r²SCAN+rVV10 predicts that ordered Cs0.5Rb0.5MnBr3 [P-6m2] (remark: not the ground state) has a mean atomic volume of 31.2 Å3/atom.

r²SCAN+rVV10 predicts that indium chromium oxide (InCrO3) [Pnma] (remark: not the ground state) has a mean atomic volume of 10.4 Å3/atom.

GGA-PBEsol predicts that CdHg4S2Se3 [Cm] has a mean atomic volume of 27.4 Å3/atom.

GGA-PBEsol predicts that MoNi4Pd2Zn intermetallic [P-4m2] has a mean atomic volume of 12.3 Å3/atom.

HSE06 gives potassium sodium platinum arsenide (KNaPtAs2) [Cmcm] a mean atomic volume of 25.1 Å3/atom.

PET-OMat-S (machine-learned potential) predicts that Ag2NiAu intermetallic [Cmmm] has a mean atomic volume of 15.9 Å3/atom.

r²SCAN gives niobium molybdenum silicide (Nb3Mo3Si2) [R32] a mean atomic volume of 15.5 Å3/atom.

HSE06 gives Nb2TaAu2 [Fmmm] a mean atomic volume of 17.5 Å3/atom.

MACE-MPA-0 (machine-learned potential) predicts that In2Al2NP3 [Cm] has a mean atomic volume of 20.7 Å3/atom.

EAM (force field) predicts that Pt4NiAlCo4 intermetallic [Cmmm] has a mean atomic volume of 12.9 Å3/atom.

GGA-PBEsol predicts that Sn4SbP2 [R-3m] has a mean atomic volume of 24.5 Å3/atom.

PET-OMat-S (machine-learned potential) predicts that MoCr4 intermetallic [I4/m] has a mean atomic volume of 12.5 Å3/atom.